ordered Sn0.5Ge0.25Si0.25 (Cm, #8), neutral missing germanium atom (next to 4 Sn), supercell size: 24 atoms by r²SCAN → density of states within about 0.4 eV of the Fermi energy 0.191 states/eV per atom